[r²SCAN+rVV10] single Al adatom supported on a WSe2 monolayer sheet (remark: the program warned about an electronic state): nearest Se neighbor distance at the minimum-energy binding site = 2.64 Å, perpendicular height over the clean surface's highest atom, in the most favorable site = 1.96 Å, Bader charge at the lowest-energy site = 0.75 e, absolute Hirshfeld spin moment of the adatom at its most stable site = 0.17 μB
[r²SCAN+rVV10] Zn adatom on single-layer 1T-PtSe2: nearest Se neighbor distance at the minimum-energy binding site = 2.72 Å, perpendicular height over the clean surface's highest atom, in the most favorable site = 1.71 Å, Bader charge at the lowest-energy site = 0.35 e, absolute Hirshfeld spin moment of the adatom at its most stable site = 0.00 μB